* complex of one sulfur vacancy and 2 fluorine atoms near the interface of amorphous HfO₂ on single-layer MoS₂, 1.5 Å from interface 1, on the MoS₂ monolayer side: HISS (remark: one site in one model; the defect moves or rebonds away from this site; includes a wider rearrangement of the stack; involves a charge at which the stack's own anions bond to each other; the same calculation in HSE06 missed its lab check) (+2/0) charge transition level above the VBM of monolayer MoS₂ 0.29 eV
* F-decorated V_O near the interface between the (001) face of monoclinic HfO₂ and amorphous SiO₂, distance to interface 1 = 1.5 Å, in m-HfO₂: r2SCAN (remark: one site in one model; a lower state of another sort isn't counted; not checked against measurements) binding energy (positive if bound) relative to interstitial F 3.4 Å into the monoclinic HfO2 (Fermi level at the VBM of monoclinic HfO2) 4.44 eV, binding energy (positive if bound) relative to interstitial F 3.4 Å into the monoclinic HfO2 (Fermi level at mid-gap of monoclinic HfO2) 4.44 eV
* the gas-phase reaction Ga(SiH3)Cl2 → GaCl2 + SiH3: a collision-limit estimate on PBE0-D3(BJ) (remark: not checked against measurements) log10 of the upper-bound first-order rate constant (s⁻¹) in the high-pressure limit at 200 °C -12.7, log10 of the upper-bound first-order rate constant (s⁻¹) in the high-pressure limit at 300 °C -7.3, log10 of the upper-bound first-order rate constant (s⁻¹) in the high-pressure limit at 400 °C -3.6
* CH₂CHCHC adsorbed on the Ir (100) facet: rev-vdW-DF2 (remark: this method missed its lab check) ΔE_form (ref. CH₄(g) and H₂(g)) 2.92 eV
* ZrCp(NMe2)3 adsorbed on bare β-Ga2O3(010), associative (non-dissociative) adsorption at 0.73 nm⁻²: r2SCAN+rVV10 (remark: the surface is metastable, as it has a lower form; a bond of the surface opens) sum of the net atomic Bader charges over the adsorbate 0.38 e, adsorbate-induced shift of the vacuum level -0.72 eV
* H-terminated Ge(001)-(2×1) except at the reaction site, reaction SiH3CH3(g) → SiH3* + CH3* (dissociative adsorption; SiH3 goes to the Sn atom and CH3 to the Ge atom) at neighbouring atoms of two dimers in one row (bare Ge and bare Sn), A = 2.56 nm² per surface cell: r2SCAN+rVV10 (remark: not checked against measurements) adsorption energy prior to reaction, negative for binding -0.53 eV, reaction energy relative to the separated reactants -1.48 eV
* 4H-SiC, molybdenum at the silicon position (MoSi), polytype 4H, Si k-site, defect charge +1, spin S = 1/2: r2SCAN + T-matrix (remark: not checked against measurements; the defect's scattering is probably a little low; a charged defect's resonance can depend on the cell's size; leaves out scattering by the defect's spin or reorientation; rough, as its electronic state depends on the k-points) lowest phonon resonance frequency (sharp or broad resonance) in the scattering phase shifts 4.1 THz
* CO adsorbed on Mo(110) precovered with 6.2 Br per nm², 1.12 nm² cell: rev-vdW-DF2 d(C_ads–Mo_surf), shortest 2.02 Å, carbon–oxygen bond length in the adsorbate 1.18 Å